DFT results

[r2SCAN with a full core hole] amorphous mixed oxide of indium, gallium and zinc in the atomic proportions 1:1:4, O atom (neighbours Ga at 1.83 Å (which has 4 O), Zn at 1.92 Å (4 O), In at 2.28 Å (6 O)), defect-free, quenched sample 2, rearranged to a lower-energy structure, broadened by 1 eV, energy axis aligned to the experimental ZnO peak (remark: not checked against measurements; a learned potential made the glass): peak cross-section of the O K-edge absorption (1st of 3 peaks) = 1.05 Mb, peak cross-section of the O K-edge absorption (2nd of 3 peaks) = 0.87 Mb, peak cross-section of the O K-edge absorption (3rd of 3 peaks) = 0.41 Mb
[HSE] Si, substitutional copper impurity, charge -2, spin 1/2, about Cs symmetry, nucleus: Si with 4 Si at 2.36 to 2.37 Å, 5.72 Å from the atom with the most spin, mean of 2 alike (remark: the isotropic part lacks core polarization): isotropic ²⁹Si hyperfine coupling a = -29.6 MHz, axial ²⁹Si hyperfine coupling b (A∥ = a + 2b) = -4.28 MHz
[HSE06 ΔSCF on r2SCAN geometries] amorphous Ga2O3, Ga atom (with a share of the trapped electrons; neighbours O at 1.90, 1.90, 1.92 and 2.25 Å; nearest metal Ga at 2.48 Å; 1.78 Å from the defect) at an O vacancy (charge 0; the missing O was bonded to 4 Ga; nearest metals Ga at 1.5 Å, Ga at 1.8 Å, Ga at 2.3 Å, Ga at 2.3 Å and Ga at 3.4 Å) (remark: not checked against measurements; a learned potential made the glass): core-level Ga 2p binding-energy shift (relative to its element's mean in the defect-free film) = -0.67 eV
[RPBE] P on the Al site at the coincidence interface between Al3Sc(111) and N-terminated TiN(111), Γ = 1/0.87 atoms/nm², 1:4 interface supercell, twisted by 0°, TiN lattice strained -3.4% and -3.4% (remark: the same calculation in r2SCAN missed its lab check; an idealized interface, with no sites tried inside the TiN; the conductor would break within itself first): Rice-Wang change in the work of separation per solute atom (negative if embrittling) (solute on the Al3Sc fracture surface) = -0.84 eV